DFT results

Crystal; Space group; System; Method; Remark; Work function [eV]
Ga6NiCo5; #65; (010) facet, 12.0 Å thick film; hybrid DFT (HSE06); doubtful; 4.51
GeSi3C3Sn; #38; (010) facet, 10.3 Å thick film; optPBE-vdW; -; 4.99
NiRhBa2; #160; (11-20) facet, 4.2 Å thick film; hybrid DFT (HSE06); -; 2.42
CuRuYLa; -; (110)-oriented film, ≈7 Å thick, Cu → Ag substitution at the outermost Cu sites; vdW-DF; -; 2.78
Mo2NbSe4Te2; -; Cr_{Mo} defect (next to 6 Se) in a sheet, 1 of 6 replaced; DFT (r2SCAN); doubtful: the cells may differ in a second way, such as a distortion that only some of them made, so their differences needn't come from the stated change; 5.36
Ta4C2N; R-3m; (11-20) surface, 6.2 Å film; DFT (r2SCAN); -; 3.70
Ti2Ge; #129; (001) facet, 14.2 Å thick film; DFT (r2SCAN); -; 3.66
Pt2Ni8Ga; C2/m; (001) surface, 10.9 Å film; hybrid DFT (HSE06); -; 4.48